- FeMoSi2 (P21), +4.5% shear strain between [010] and [100]: MACE-MPA-0 (machine-learned potential) energy relative to the unstrained cell 7.022 meV/atom, shear stress 3.812 GPa
- TiO2(B) (C2/m), -3% biaxial strain in the (001) plane: Buckingham (force field) energy relative to the unstrained cell 28.10 meV/atom, mean in-plane stress, positive in tension -13.21 GPa